Compound & Symmetry & System & Theory & Remark & Binding energy of interstitial chlorine to the vacancy excluding ZPE (positive for attraction) [eV] & Cl–vacancy binding energy (relative to interstitial Cl, positive for attraction, with r2SCAN ZPE correction) [eV] \\
\hline
RuAl & Pm-3m & Cl trapped at a vacancy of Ru, Cl next to 8 Al and 3 Ru & RPBE on rescaled r2SCAN geometries & not checked against measurements & 3.45 & 3.50 \\